We ran WC on cubic Li₃In(110) [Fm-3m, no. 225] (film thickness 4.7 Å) (remark: doubtful) and found that its density of states within about 0.2 eV of the Fermi level is 0.447 states/eV per atom. When the (11-20) surface of PtNiAl3 [P3m1] (6.2 Å film) is calculated with r2SCAN, the density of states within about 0.2 eV of the Fermi level is 0.357 states/eV per atom.